DFT results

Crystal; Case; Method; Remark; Result
bare Si(001) slab with the (2×1) reconstruction; band of the Si-H stretch of SiH bonded to three Si (one mode per cell) at the reacting site after the step SbH3(g) → SbH2* + H* (at the two atoms of one dimer (bare Si and bare Si)), 2.4 nm² surface cell; r2SCAN+rVV10; the product may have lower forms; "mean bond distance of the stretching bonds 1.491 angstrom; bond-projected interatomic force constant in Cartesian coordinates 16.2 eV/Å²"
a-SiO2 terminated by OH at an areal density of 4.1 nm⁻²; "band of the O-H stretch of hydrogen-bonded OH bonded to Si (the 2nd highest in wavenumber of 3 such; one mode per cell) at the reacting site before the step O-H* + SiMe3Cl → O-SiMe3* + HCl, 1.5 nm² surface cell"; rev-vdW-DF2; one small patch, and a learned potential made the glass; mean bond distance of the stretching bonds 0.985 angstrom